According to r2SCAN+U, Tl2NiAsF6 in P-1 has a conduction-band effective mass at 21° from [101] of 1.7 m_0, a conduction-band effective mass at 24° from [111̄] of 12 m_0 and an effective electron mass along a direction 18° from [010] of 13 m_0.
According to r2SCAN meta-GGA, K₂Tl(HF₂)F₄ in P1̄ has a conduction-band effective mass at 17° from the a axis of 0.70 m_0, a conduction-band effective mass at 12° from [110] of 0.95 m_0 and an effective mass of electrons at an angle of 12° to the normal of the ab plane of 1.3 m_0.
According to r2SCAN meta-GGA, beta-PtO₂ has an electron effective mass along a of 1.4 m_0, a c-axis electron effective mass of 2.1 m_0 and an electron effective mass along the b axis of 2.8 m_0.
According to r2SCAN+rVV10, Ba₂S₃ in Cm has a conduction-band effective mass at 3° from [101] of 0.27 m_0 and a conduction-band effective mass at 15° from [101̄] of 1.4 m_0.
At the r2SCAN+rVV10 level, Cs5TaO4F2 in Amm2 shows an electron effective mass along the b axis of 0.50 m_0, a c-axis electron effective mass of 0.58 m_0 and an electron effective mass along a of 0.60 m_0.
According to r2SCAN meta-GGA, Li₆Gd₂UN₆ in P3̄1m has a conduction-band effective mass parallel to the ab plane of 3.4 m_0 and a c-axis electron effective mass of 3.3 m_0.
According to r2SCAN meta-GGA, KTaTeO₆ in P3̄1c has a conduction-band effective mass parallel to the ab plane of 0.53 m_0.
According to r2SCAN meta-GGA, Fr₂Li₂GeO₄ in P1̄ has a conduction-band effective mass at 23° from [110] of 0.32 m_0, an electron effective mass in a direction tilted 17 degrees from the c axis of 0.34 m_0 and a conduction-band effective mass at 9° from [11̄0] of 0.39 m_0.
According to r2SCAN meta-GGA, CuMgGe₂O₆ in C2/c has a conduction-band effective mass at 21° from [101] of 5.0 m_0, an electron effective mass along the b axis of 5.7 m_0 and a conduction-band effective mass at 14° from [101̄] of 14 m_0.
According to r2SCAN+U, BaCoO₂Cl in Cmcm has a c-axis electron effective mass of 0.84 m_0 and an electron effective mass along a of 3.3 m_0.
According to r2SCAN meta-GGA, BaSrO₂ in R3̄m has a conduction-band effective mass parallel to the ab plane of 0.51 m_0 and a c-axis electron effective mass of 0.56 m_0.
According to r2SCAN+U+rVV10, CrGe₂Br₆ in C2/m has an electron effective mass along a of 0.89 m_0, an electron effective mass along the b axis of 2.3 m_0 and an electron effective mass perpendicular to the ab plane of 32 m_0.